Computed values

| compound | system | functional | remark | isotropic hyperfine interaction with the oxygen-17 nucleus [MHz] | anisotropic part b of the ¹⁷O hyperfine interaction (A∥ = a_iso + 2b) [MHz] | ¹⁷O CQ [MHz] | N↑ − N↓ in the atom's Voronoi cell [electrons] |
|---|---|---|---|---|---|---|---|
| α-Al₂O₃ | (Y_Al + C_O) complex, charge +1, spin 1/2, about C1 symmetry, nucleus: O with 4 Al at 1.84 to 1.99 Å, 2.49 Å from the atom with the most spin | PBEsol on HSE06 geometries | a lower, rearranged state exists | -18.0 | -11.5 | 2.17 | 0.070 |